DFT results

Within r2SCAN+U+rVV10, KAg<sub>2</sub>VBr<sub>6</sub> in P1 is found to have an effective mass of holes at 7° to the c-axis of 0.89 m_0, a hole effective mass m<sub>h</sub>* at 7° to the [1−10] axis of 1.6 m_0 and a hole effective mass m<sub>h</sub>* at 9° to the [11−1] axis of 4.8 m_0.
Within r2SCAN meta-GGA, ZnSnTeO<sub>6</sub> in P-31c is found to have an electron effective mass in the ab plane of 0.24 m_0 and an electron effective mass along c of 0.23 m_0.
Within r2SCAN+rVV10, BaMgGeS<sub>4</sub> in Fdd2 is found to have a bulk modulus K of 38 GPa.
K2Cu2PuSe4 in C2/m was studied in r2SCAN+rVV10 shifted to the HSE06 gap, where its calculated absorption threshold measured from the band-gap energy equals 0.27 eV, its direct-transition absorption onset at α = 10 × 10⁴ cm⁻¹ equals 1.00 eV, its α<sub>dir</sub>(589 nm) equals 6.7 per μm and its photovoltaic efficiency limit of a 0.5 μm film from direct optical transitions equals 15.3 %.
LiTl<sub>2</sub>SrI<sub>5</sub> in Cmc2<sub>1</sub> was studied in r2SCAN+rVV10, where its volume equals 38.3 Å3/atom.
Within r2SCAN+U, Mg<sub>3</sub>Cr<sub>4</sub>(PO<sub>4</sub>)<sub>6</sub> in P-1 is found to have a number of 3d electrons per chromium atom in filled states of 4.0, a centroid of the occupied Cr 3d PDOS (E<sub>VBM</sub> = 0) of -2.52 eV, a number of 3p electrons per phosphorus atom in filled states of 1.0, a centroid of the occupied P 3p PDOS (E<sub>VBM</sub> = 0) of -6.01 eV, a number of 2p electrons per oxygen atom in filled states of 5.1 and a centroid of the occupied O 2p PDOS (E<sub>VBM</sub> = 0) of -3.80 eV.
Within r2SCAN+rVV10, Ba<sub>4</sub>HfS<sub>6</sub> in R-3c is found to have a density of states effective mass for electrons of 5.5 m_0, a 300 K effective density of conduction-band states N<sub>C</sub> of 3.2e+20 cm⁻³, a gap to the next-higher conduction band of 0.18 eV, a m<sub>h</sub> of 2.6 m_0, a hole DOS effective mass of 4.2 m_0 and a VB effective density of states at 300 K of 2.2e+20 cm⁻³.
Within r2SCAN meta-GGA, KAg3Mg4F12 in Im-3 is found to have a main component V<sub>zz</sub> of the EFG tensor at K of 0.00 ×10²¹ V/m², a main component V<sub>zz</sub> of the EFG tensor at Ag of 6.75 ×10²¹ V/m², an asymmetry parameter of the electric field gradient at Ag of 0.24, a main component V<sub>zz</sub> of the EFG tensor at Mg of 0.037 ×10²¹ V/m², an asymmetry parameter of the electric field gradient at Mg of 0.00 and an absolute value of the nuclear quadrupole coupling constant of magnesium of 0.178 MHz.